Computed values

Crystal; System; Theory; Remark; Result
H2O* + Cl* → HCl* + OH* on Mo(321) predosed to 7.2 Cl per nm²; 1.11 nm² cell; rev-vdW-DF2; this method missed its lab check on clean surfaces' barriers; "E_act vs. separately adsorbed reactants 0.84 eV; Ea,rev (from separately adsorbed products) 0.10 eV"
reaction Ir(cod)(Cp)* + O* → Ir(cod)* + cyclo[CH(O)CHCHCHCH]* on Ir(100); cod: 1,5-cyclooctadiene; RPBE//rev-vdW-DF2; "the path may rise further; the barrier may be too low, as DFT didn't follow the whole path; only an estimate, as no saddle converged"; E_act vs. separately adsorbed reactants 0.11 eV
reaction Rh(EtCp)(CO)2* + O* → Rh(cyclo[C(CHCH3)CHCHCHCH])(CO)2* + OH* on Rh(111) precovered with 7.6 O per nm²; 1.57 nm² cell; rev-vdW-DF2; "this method missed its lab check on clean surfaces' barriers; the layer rearranges into a higher form than its reference, and a lower one may exist; the layer has a lower arrangement that the search missed; the search may have missed a lower arrangement of the layer"; E_act vs. separately adsorbed reactants 0.69 eV
the reaction Ru(CH2CHCH2)2* + O* → Ru(CH2CHCH2)* + CH2CHCH2O* on Ru(0001); -; optB88-vdW//rev-vdW-DF2; "the same calculation in rev-vdW-DF2 missed its lab check; the saddle is only one stage's, and another may be higher; a lower path, on which other bonds change too, may exist; the barrier may be far too high, as the path may not begin at the reactant's lowest pose; DFT didn't follow the whole path"; E_act vs. separately adsorbed reactants 2.18 eV
reaction Al(CH3CH(CH2)CH3)* + H* → Al* + CH3CH(CH3)CH3* on Al/Cu-terminated θ-CuAl2(101); -; optB88-vdW//rev-vdW-DF2; the same calculation in rev-vdW-DF2 missed its lab check; E_act vs. separately adsorbed reactants 1.60 eV
the reaction Zr(CH3CH(CH2)CH3)F3* + H* → ZrF3* + CH3CH(CH3)CH3* on Al-terminated D023-ZrAl3(110); -; optB88-vdW//rev-vdW-DF2; the same calculation in rev-vdW-DF2 missed its lab check; E_act vs. separately adsorbed reactants 1.37 eV
reaction Hf(CH3O)(MeCp)2N* + H* → Hf(MeCp)2N* + CH3OH* on Hf/N-terminated HfN(100); -; r²SCAN+rVV10//rev-vdW-DF2; "the same calculation in rev-vdW-DF2 missed its lab check; a much lower path may exist"; E_act vs. separately adsorbed reactants 3.00 eV